First-principles data

1. orthorhombic Na2HgBr2Cl2 in Cmmm: r²SCAN (remark: doubtful: the cell and its end members may not have kept one structure) energy of mixing from Na2HgBr4 and Na2HgCl4 in the Cmmm structure -13.90 meV/atom